Simulation summary

Compound; Symmetry; Case; Functional; Frequency of the lowest Γ-point optical mode (negative values denote imaginary frequencies) [1/cm]
Tl2H2I3Br; Fmm2; +1% biaxial strain in the (001) plane, other dimensions held; HISS; -62.73
Ta2Si; I4/mcm; +1.2% biaxial strain in the (110) plane; hybrid DFT (HSE06); 92.19